Relaxed structures from a DFT study of the gas-phase ligand exchange GeCl(CH3)3 + Al(CH3)3 → Ge(CH3)4 + Al(CH3)2Cl

They can include metastable forms and fragments. Learned potentials proposed many of the starting structures.

The reactants' complex (1 Al, 6 C, 1 Cl, 1 Ge and 18 H atoms, singlet), relaxed in ωB97X-D3(BJ):
27
pbc="F F F"
C -2.601 0.941 0.397
H -2.702 1.455 1.363
H -2.082 1.603 -0.309
H -3.606 0.719 0.007
Ge -1.618 -0.707 0.62
C -1.212 -1.652 -1.015
H -2.147 -2.051 -1.439
H -0.528 -2.487 -0.812
H -0.746 -0.981 -1.748
C -2.347 -1.853 2.001
H -3.342 -2.213 1.697
H -2.447 -1.3 2.946
H -1.693 -2.721 2.164
Cl 0.34 -0.1 1.491
Al 1.846 0.749 -0.352
C 0.566 1.853 -1.369
H -0.234 1.291 -1.88
H 0.091 2.626 -0.74
H 1.115 2.394 -2.163
C 2.44 -0.96 -1.129
H 2.723 -1.688 -0.348
H 3.344 -0.795 -1.743
H 1.698 -1.447 -1.784
C 3.085 1.683 0.854
H 3.901 2.162 0.282
H 2.59 2.481 1.433
H 3.565 0.998 1.575
